First-principles data

Crystal; Symmetry; Case; Method; Result
VCoGe2; P4/nmm, tetragonal; under biaxial strain of +1% in the (001) plane, other dimensions fixed; HISS; density of states within about 0.2 eV of the Fermi energy 0.228 states/eV per atom
Pd2Au3NiIn3; P-62m; at 5 GPa; PBEsol+SOC; density of states within about 0.2 eV of the Fermi energy 0.392 states/eV per atom
YLu2Au3; P4/mmm; -; OFR2; density of states within about 0.2 eV of the Fermi energy 0.495 states/eV per atom
Ti2W5; Fmmm, orthorhombic; under biaxial strain of -2.25% in the (001) plane, other dimensions fixed; DFT (r2SCAN); "density of states within about 0.2 eV of the Fermi energy 0.821 states/eV per atom; ΔE vs. the undeformed cell 32.77 meV/atom; mean in-plane normal stress in the tension-positive convention -14.82 GPa"